Computed values

SrTeO3 (space group C2/c) (temperature: 300) was studied in r²SCAN, where its lattice thermal conductivity in its best direction at 300 K by the Boltzmann equation in r2SCAN equals 1.49 W/(m K), its mean lattice thermal conductivity with one isotope of each element at 300 K by the Boltzmann equation in r2SCAN equals 1.11 W/(m K), its share of the heat-carrying phonons' scattering that is by four-phonon collisions at 300 K by the Boltzmann equation in r2SCAN equals 15.3 %, its free path beyond which half of the heat is carried at 300 K by the Boltzmann equation in r2SCAN equals 23.2 nm, its lattice thermal conductivity along a at 300 K by the Boltzmann equation in r2SCAN equals 0.87 W/(m K) and its lattice thermal conductivity along b at 300 K by the Boltzmann equation in r2SCAN equals 0.98 W/(m K).
Within r²SCAN, LaIrPt2Si (space group P4mm) is found to have an energy of formation of -1.04 eV per atom.
Within r²SCAN, TaW2N (space group P4/nmm) is found to have an energy of formation of -0.61 eV per atom.
IrTe2 (space group C2/m) was studied in r2SCAN, for the best-conducting or the mean polarisation (remark: above a zero of ε1 at 0.32 eV that is too damped to count), where its energy of the lowest plasmon for the best-conducting or the mean polarisation equals 20.07 eV.
Within linear response in r2SCAN, ScNb2MoC3H (space group R3m) (spin-orbit: if heavy) is found to have an electron-phonon coupling λ of 0.64.
Au2SbAsTe2 (space group P21/c) was studied in r2SCAN+rVV10, where its volume equals 26.1 Å³ per atom.
Within HSE06+D3, Li2Zn2S3 (space group R-3m) is found to have a volume of 14.8 Å³ per atom.
CrTiTaO6 (space group P312) (gap: HSE06, wavelength: 193, thickness: 500) was studied in an independent-particle absorption spectrum (r2SCAN, shifted to HSE06's gap), where its computed height of the onset of absorption above the band gap equals 0.07 eV, its refractive index at 193 nm equals 2.71 and its birefringence at 193 nm equals 0.217.
Within r²SCAN, the AuZn2 (201) surface (space group Pnma) is found to have a surface energy of 0.79 J/m².
Within r²SCAN, La3Ir (space group Pnma) is found to have a net moment of 0.16 μB per atom.
Within r²SCAN, CoAsTe (space group P213) (carriers: holes, per-atom: 0.05) is found to have a superconducting temperature with 0.05 holes per atom in r2SCAN of 6.0 K, a superconducting temperature by anisotropic theory with 0.05 holes per atom in r2SCAN of 5.6 K, an electron-phonon coupling λ with 0.05 holes per atom in r2SCAN of 0.68 and a logarithmic mean energy of the phonons that couple with 0.05 holes per atom in r2SCAN of 16.9 meV.
Bi3MgZn2O8 (space group P-1) was studied in r2SCAN, from the optical spectrum, where its plasma energy of the free electrons equals 1.32 eV.
Within HSE, FeCrO3 (space group R3c) (temperature: 300) (remark: without scattering by spins) is found to have a lattice thermal conductivity in its best direction at 300 K by the Boltzmann equation in HSE06 of 21.81 W/(m K), a mean lattice thermal conductivity with one isotope of each element at 300 K by the Boltzmann equation in HSE06 of 20.60 W/(m K), a lattice thermal conductivity along a at 300 K by the Boltzmann equation in HSE06 of 19.85 W/(m K), a lattice thermal conductivity along b at 300 K by the Boltzmann equation in HSE06 of 19.85 W/(m K) and a lattice thermal conductivity along c at 300 K by the Boltzmann equation in HSE06 of 21.81 W/(m K).
Within r2SCAN+rVV10, the BeGeN2 (112) surface (space group P-4m2) is found to have a surface energy of 2.55 J/m².
LaAgOTe (space group R-3m) was studied in r²SCAN, where its density equals 6.97 g/cm³, its energy above competing phases equals 126 meV/atom and its cohesive energy equals 4.96 eV/atom.
Within r²SCAN, CsSnBi (space group Pnma) (temperature: 300) is found to have a lattice thermal conductivity along c at 300 K by the Boltzmann equation in r2SCAN of 0.14 W/(m K).
YScTe3Se (space group P-1) (temperature: 600, bands: hse06, carriers: electrons, doping: 19) was studied in phonons at Γ and the response to a field (r2SCAN), where its static permittivity, as AMSET was given it equals 23.9 and its polar phonon's effective energy equals 23 meV.
Within r2SCAN+U, MgCr2O(PO4)2 (space group Pnma) is found to have a density of 3.60 g/cm³ and an energy above competing phases of 40 meV/atom.
Hf10CuGa2Sb5 (space group Cm) (element: Sb) was studied in r2SCAN+rVV10, harmonic, where its lowest optical phonon at Γ (negative if imaginary) by r2SCAN equals 54 cm⁻¹, its highest phonon at Γ without the LO shift by r2SCAN equals 238 cm⁻¹, its lowest phonon among the waves that double the cell (negative if imaginary) by r2SCAN equals 45 cm⁻¹, its most imaginary phonon (negative, or 0 if there is none) by r2SCAN equals 0 cm⁻¹, its top of the phonon spectrum by r2SCAN equals 240 cm⁻¹ and its mean phonon frequency by r2SCAN equals 136 cm⁻¹.
Within r2SCAN+rVV10, CdBi2 (space group Pa-3) is found to have an energy of formation of 0.15 eV per atom.
Within r²SCAN, the YWC2 (102) surface (space group Pnma) is found to have a work function of 3.27 eV.
Rh3Sn2Bi (space group P6mm) was studied in r²SCAN, where its density equals 10.51 g/cm³, its cohesive energy equals 4.53 eV/atom and its states at Fermi level equals 0.41 per eV per atom.
BiTa2O6 (space group P4/mmm) was studied in GGA-PBEsol, where its density equals 8.91 g/cm³ and its states at Fermi level equals 0.59 per eV per atom.
Measurements on MgMoO4 (monoclinic, C2/m) find a formation enthalpy of -2.419 eV/atom (298 K). Within r2SCAN+U, MgMoO4 (space group P-1) is found to have an energy of formation of -2.40 eV per atom.
the CaNb2O6 (201) surface (space group Pnma) was studied in r²SCAN, where its surface energy equals 0.83 J/m².
Within r2SCAN+rVV10, Mg2Be8Se9S (space group P-4m2) is found to have an energy of formation of -1.04 eV per atom.
Nb2Mo2C3 (space group C2/m) was studied in isotropic Eliashberg theory in PBEsol, where its superconducting temperature by isotropic Eliashberg theory equals 5.3 K.
Within r2SCAN+U, the SrSmFeO4 (113) surface (space group Aem2) is found to have a surface energy of 1.26 J/m².
TaW4H (space group Cmcm) was studied in Meep, on r2SCAN+D4, where its wire-grid extinction ratio at 248 nm equals 38.1 dB and its wire-grid transmittance at 248 nm equals 45 %.
In the lab, ScS (Fm-3m) shows a formation enthalpy of -413 kJ/mol (NaCl type, 298 K). rock-salt ScS (space group Fm-3m) was studied in r²SCAN, where its energy of formation equals -2.11 eV per atom.
LaAuO3 (space group Pbcm) was studied in r²SCAN, where its bulk modulus equals 116 GPa.
Within HSE, AgInSi2As4 (space group I-4) (temperature: 300, grain: 50) is found to have a lattice thermal conductivity along c at 300 K by the Boltzmann equation in HSE06 of 6.63 W/(m K) and a share of the lattice thermal conductivity in HSE06 at 300 K that is left in grains of 50 nm of 32 %.